Calculated properties

SevenNet-0 (machine-learned potential) run on La5Ga2Sn (I4/mcm), neutral H interstitial, 32-atom cell, from the pure elements finished: formation energy E_f = -0.89 eV
GAM run on Pt2PdSi4 (11-20) surface (R-3m), 9.6 Å thick film (remark: doubtful: it includes the strain energy of another functional's geometry) finished: γ_surf = 0.85 J/m^2
BEEF-vdW run on TeSO4 (Ima2) finished: computed lowest direct bandgap = 3.611 eV
PBEsol run on MgLa12Al3 (P4/mmm) finished: density of electronic states g(E) within roughly 0.4 eV on either side of the Fermi level = 1.214 states/eV per atom